Calculated properties

* hexagonal ordered Ta₀.₇₅Nb₀.₂₅Se₂ in P6̄m2, No. 187, neutral tantalum vacancy defect (Vac_Ta) (site 2 of 2), 36-atom cell, from the pure elements: PET-OMAD-S (machine-learned potential) (remark: doubtful: it includes the strain energy of another functional's geometry) formation enthalpy 4.1 eV